DFT results

Ba2 O9 Sc4 Sr1 in R3̄m was studied in rigid-ion Morse (force field), where its Voigt–Reuss–Hill shear modulus equals 63.86 GPa, its Young's modulus E in the Hill approximation equals 164.5 GPa, its elastic constant C11 equals 234.4 GPa, its elastic constant C12 equals 87.39 GPa, its elastic constant C13 equals 66.55 GPa and its elastic constant C33 equals 252.6 GPa.
yttrium platinum antimonide in F4̄3m was studied in DFT-r2SCAN, where its Voigt–Reuss–Hill shear modulus equals 52.77 GPa, its Young's modulus E in the Hill approximation equals 136.1 GPa, its elastic constant C11 equals 177.6 GPa, its elastic constant C12 equals 72.86 GPa, its elastic constant C44 equals 53.05 GPa and its highest Γ-point phonon frequency of the simulation cell equals 204.7 cm-1.
Al1 In1 Mg1 Se4 in Imma was studied in DFT-PBEsol, where its Voigt–Reuss–Hill shear modulus equals 22.56 GPa, its Young's modulus E in the Hill approximation equals 60.29 GPa, its highest Γ-point phonon frequency of the simulation cell equals 318.8 cm-1, its mixing enthalpy with respect to Fd3̄m MgAl₂Se₄ and Fd3̄m MgIn₂Se₄ equals 10.85 meV/atom, its ν_VRH equals 0.336 and its speed of sound (longitudinal, polycrystalline) equals 4.365 km s⁻¹.
Within MACE-MPA-0 (machine-learned potential), Al1 C1 Nb1 Sc2 in P4/mmm is found to have a Voigt–Reuss–Hill shear modulus of 76.72 GPa, a Young's modulus E in the Hill approximation of 185.0 GPa, an elastic constant C11 of 183.1 GPa, an elastic constant C12 of 53.98 GPa, an elastic constant C13 of 60.52 GPa and an elastic constant C33 of 233.0 GPa.
BaPtZnIn in R3m was studied in PET-OMAD-S (machine-learned potential), where its Voigt–Reuss–Hill shear modulus equals 14.44 GPa, its Young's modulus E in the Hill approximation equals 39.61 GPa, its elastic constant C11 equals 90.43 GPa, its elastic constant C12 equals 59.04 GPa, its elastic constant C13 equals 30.44 GPa and its elastic constant C33 equals 62.33 GPa.
Within DFT-r2SCAN, In2 S1 Te2 in Imm2 is found to have a Voigt–Reuss–Hill shear modulus of 12.27 GPa, a Young's modulus E in the Hill approximation of 30.55 GPa, a ν_VRH of 0.245, a speed of sound (longitudinal, polycrystalline) of 2.683 km s⁻¹ and a polycrystalline transverse sound velocity of 1.560 km s⁻¹.
Within DFT-PBEsol, Al2 Mg1 S2 Se1 Te1 in P1 is found to have a Voigt–Reuss–Hill shear modulus of 18.68 GPa, a Young's modulus E in the Hill approximation of 47.91 GPa, a ν_VRH of 0.283, a speed of sound (longitudinal, polycrystalline) of 4.313 km s⁻¹ and a polycrystalline transverse sound velocity of 2.374 km s⁻¹.
Within MACE-MPA-0 (machine-learned potential), Cs1 O4 Se1 in P1̄ is found to have a Voigt–Reuss–Hill shear modulus of 4.95 GPa, a Young's modulus E in the Hill approximation of 12.85 GPa, a ν_VRH of 0.297, a speed of sound (longitudinal, polycrystalline) of 2.180 km s⁻¹, a polycrystalline transverse sound velocity of 1.171 km s⁻¹ and a Debye temperature derived from elastic moduli of 140.8 K.
Cd1 Pb1 Se4 Sn2 in Pmmm was studied in MACE-MPA-0 (machine-learned potential), where its Voigt–Reuss–Hill shear modulus equals 18.26 GPa, its Young's modulus E in the Hill approximation equals 48.52 GPa, its ν_VRH equals 0.329, its speed of sound (longitudinal, polycrystalline) equals 3.277 km s⁻¹, its polycrystalline transverse sound velocity equals 1.656 km s⁻¹ and its Debye temperature derived from elastic moduli equals 183.8 K.
Within PET-OMAD-S (machine-learned potential), ScTiCu in P4/nmm is found to have a Voigt–Reuss–Hill shear modulus of 42.89 GPa, a Young's modulus E in the Hill approximation of 111.2 GPa, an elastic constant C11 of 135.1 GPa, an elastic constant C12 of 56.89 GPa, an elastic constant C13 of 76.15 GPa and an elastic constant C33 of 134.2 GPa.
Al4 As2 P1 Sb1 in Pmm2 was studied in PET-MAD-S 1.6 (machine-learned potential), where its Voigt–Reuss–Hill shear modulus equals 37.73 GPa, its Young's modulus E in the Hill approximation equals 94.70 GPa, its ν_VRH equals 0.255, its empirical Vickers hardness estimate equals 5.697 GPa, its speed of sound (longitudinal, polycrystalline) equals 5.659 km s⁻¹ and its polycrystalline transverse sound velocity equals 3.245 km s⁻¹.
Au2 Mg1 Sn1 Zn1 in P3m1 was studied in DFT-PBEsol, where its Voigt–Reuss–Hill shear modulus equals 20.51 GPa, its Young's modulus E in the Hill approximation equals 56.80 GPa, its elastic constant C11 equals 117.2 GPa, its elastic constant C12 equals 65.71 GPa, its elastic constant C13 equals 58.03 GPa and its elastic constant C33 equals 140.6 GPa.
Within MACE-MPA-0 (machine-learned potential), Li2 Na1 P2 Y1 in P3̄m1 is found to have a Voigt–Reuss–Hill shear modulus of 42.34 GPa, a Young's modulus E in the Hill approximation of 99.92 GPa, an elastic constant C11 of 129.6 GPa, an elastic constant C12 of 32.32 GPa, an elastic constant C13 of 25.95 GPa and an elastic constant C33 of 66.25 GPa.
Within DFT-PBEsol, Pb1 Se5 Sn4 in R3̄m is found to have a Voigt–Reuss–Hill shear modulus of 31.84 GPa, a Young's modulus E in the Hill approximation of 80.15 GPa, an elastic constant C11 of 95.89 GPa, an elastic constant C12 of 26.77 GPa, an elastic constant C13 of 43.04 GPa and an elastic constant C33 of 80.16 GPa.
Ge1 Pt3 Si2 Ti3 in Imm2 was studied in PET-OMat-S (machine-learned potential), where its Voigt–Reuss–Hill shear modulus equals 66.11 GPa, its Young's modulus E in the Hill approximation equals 174.2 GPa, its ν_VRH equals 0.317, its speed of sound (longitudinal, polycrystalline) equals 5.202 km s⁻¹, its polycrystalline transverse sound velocity equals 2.692 km s⁻¹ and its Debye temperature derived from elastic moduli equals 346.6 K.
Al2 B1 Sb3 in I4̄m2 was studied in PET-OMAD-S (machine-learned potential), where its Voigt–Reuss–Hill shear modulus equals 31.69 GPa, its Young's modulus E in the Hill approximation equals 81.14 GPa, its elastic constant C11 equals 106.0 GPa, its elastic constant C12 equals 27.19 GPa, its elastic constant C13 equals 46.92 GPa and its elastic constant C33 equals 101.1 GPa.
Within DFT-PBEsol, Mo2 Ni1 Pt1 in P4/mmm is found to have a Voigt–Reuss–Hill shear modulus of 129.6 GPa, a Young's modulus E in the Hill approximation of 337.0 GPa, an elastic constant C11 of 366.8 GPa, an elastic constant C12 of 265.4 GPa, an elastic constant C13 of 206.7 GPa and an elastic constant C33 of 437.6 GPa.
Within EAM (force field), Fe1 Ni1 Pt8 in P2/m is found to have a Voigt–Reuss–Hill shear modulus of 65.28 GPa, a Young's modulus E in the Hill approximation of 180.2 GPa, a highest Γ-point phonon frequency of the simulation cell of 239.6 cm-1, a mixing enthalpy with respect to R3̄m FePt₄ and R3̄m NiPt₄ of -2.455 meV/atom, a ν_VRH of 0.380 and a speed of sound (longitudinal, polycrystalline) of 4.151 km s⁻¹.
As1 B1 In1 P1 in P3m1 was studied in DFT-r2SCAN, where its Voigt–Reuss–Hill shear modulus equals 51.31 GPa, its Young's modulus E in the Hill approximation equals 127.8 GPa, its elastic constant C11 equals 141.3 GPa, its elastic constant C12 equals 45.30 GPa and its elastic constant C13 equals 37.70 GPa.
Pd2Si in Immm was studied in PET-OMat-S (machine-learned potential), where its Voigt–Reuss–Hill shear modulus equals 44.95 GPa, its Young's modulus E in the Hill approximation equals 122.9 GPa, its ν_VRH equals 0.367, its speed of sound (longitudinal, polycrystalline) equals 4.805 km s⁻¹, its polycrystalline transverse sound velocity equals 2.201 km s⁻¹ and its Debye temperature derived from elastic moduli equals 303.8 K. In experiments on Pd2Si (P-62m), the Debye temperature is 337 K (calorimetric, low-temperature specific heat).
Within EAM (force field), Al1 Pd7 in Fm3̄m is found to have a Voigt–Reuss–Hill shear modulus of 45.72 GPa, a Young's modulus E in the Hill approximation of 126.0 GPa, an elastic constant C11 of 209.0 GPa, an elastic constant C12 of 154.4 GPa, an elastic constant C44 of 64.61 GPa and a ν_VRH of 0.378.
Ag1 Cu2 Mg1 in P4/mmm was studied in PET-OMat-S (machine-learned potential), where its Voigt–Reuss–Hill shear modulus equals 34.40 GPa, its Young's modulus E in the Hill approximation equals 91.87 GPa, its elastic constant C11 equals 116.7 GPa, its elastic constant C12 equals 79.29 GPa, its elastic constant C13 equals 82.01 GPa and its elastic constant C33 equals 115.9 GPa.
Zr2Zn3Ge in Pmm2 was studied in SevenNet-0 (machine-learned potential), where its Voigt–Reuss–Hill shear modulus equals 26.32 GPa, its Young's modulus E in the Hill approximation equals 73.02 GPa, its ν_VRH equals 0.387, its speed of sound (longitudinal, polycrystalline) equals 4.481 km s⁻¹, its polycrystalline transverse sound velocity equals 1.922 km s⁻¹ and its Debye temperature derived from elastic moduli equals 248.9 K.
LaTa2Ge2 in I4/mmm was studied in MACE-MPA-0 (machine-learned potential), where its Voigt–Reuss–Hill shear modulus equals 53.16 GPa, its Young's modulus E in the Hill approximation equals 141.5 GPa, its elastic constant C11 equals 180.6 GPa, its elastic constant C12 equals 156.8 GPa, its elastic constant C13 equals 91.64 GPa and its elastic constant C33 equals 218.0 GPa.
Within PET-OMat-S (machine-learned potential), Ac1 Na1 Se1 Te1 in R3m is found to have a Voigt–Reuss–Hill shear modulus of 13.71 GPa, a Young's modulus E in the Hill approximation of 35.06 GPa, an elastic constant C11 of 56.66 GPa, an elastic constant C12 of 20.44 GPa, an elastic constant C13 of 15.61 GPa and an elastic constant C33 of 31.90 GPa.
Within PET-OMAD-S (machine-learned potential), MgHfSb in P4/nmm is found to have a Voigt–Reuss–Hill shear modulus of 33.25 GPa, a Young's modulus E in the Hill approximation of 86.33 GPa, an elastic constant C11 of 99.87 GPa, an elastic constant C12 of 60.60 GPa, an elastic constant C13 of 43.21 GPa and an elastic constant C33 of 151.6 GPa.
Within SevenNet-l3i5 (machine-learned potential), O1 Sc3 Zn1 in Pm3̄m is found to have a Voigt–Reuss–Hill shear modulus of 36.94 GPa, a Young's modulus E in the Hill approximation of 96.98 GPa, an elastic constant C11 of 137.4 GPa, an elastic constant C12 of 60.70 GPa, an elastic constant C44 of 36.04 GPa and a ν_VRH of 0.313.
Au2 Cu1 Pd5 in I4/mmm was studied in EAM (force field), where its Voigt–Reuss–Hill shear modulus equals 43.53 GPa, its Young's modulus E in the Hill approximation equals 120.6 GPa, its elastic constant C11 equals 248.0 GPa, its elastic constant C12 equals 119.0 GPa, its elastic constant C13 equals 160.1 GPa and its elastic constant C33 equals 208.9 GPa.
I1 Li6 O5 Sb1 in F4̄3m was studied in SevenNet-l3i5 (machine-learned potential), where its Voigt–Reuss–Hill shear modulus equals 27.35 GPa, its Young's modulus E in the Hill approximation equals 69.54 GPa, its elastic constant C11 equals 81.77 GPa, its elastic constant C12 equals 35.14 GPa, its elastic constant C44 equals 30.42 GPa and its ν_VRH equals 0.271.
Within PET-OMAD-S (machine-learned potential), Sc3Pd2Ga3Si in P-62m is found to have a Voigt–Reuss–Hill shear modulus of 47.92 GPa, a Young's modulus E in the Hill approximation of 124.6 GPa, an elastic constant C11 of 182.3 GPa, an elastic constant C12 of 65.69 GPa, an elastic constant C13 of 81.67 GPa and an elastic constant C33 of 124.4 GPa.
magnesium selenate in I4̄ was studied in DFT-PBEsol, where its Voigt–Reuss–Hill shear modulus equals 6.37 GPa, its Young's modulus E in the Hill approximation equals 16.33 GPa, its elastic constant C11 equals 27.11 GPa, its elastic constant C12 equals 0.02 GPa and its elastic constant C13 equals 10.38 GPa.
AgGa4AlTe8 in P-42m was studied in SevenNet-l3i5+D3(BJ) (machine-learned potential), where its Voigt–Reuss–Hill shear modulus equals 18.20 GPa, its Young's modulus E in the Hill approximation equals 46.70 GPa, its elastic constant C11 equals 52.65 GPa, its elastic constant C12 equals 30.54 GPa, its elastic constant C13 equals 27.40 GPa and its elastic constant C33 equals 47.35 GPa.